Computed values

Task: estimate the v2-sregTM result for CuI2Br (No. 11).
Answer: hole effective mass m_h* harmonically averaged over directions 1.365 mₑ

Task: estimate the optB88-vdW result for Al4PAsSb2 (No. 156).
Answer: hole effective mass m_h* harmonically averaged over directions 0.276 mₑ

Q: What does DFT-PBEsol give for La2TaNbO8 (C2) (remark: doubtful)?
A: The hole effective mass m_h* harmonically averaged over directions is 2.100 mₑ.

Task: estimate the r²SCAN+SOC result for CsKCd2Sb2 (No. 164) (remark: doubtful: the gap is so narrow that the bands may be inverted).
Answer: hole effective mass m_h* harmonically averaged over directions 0.048 mₑ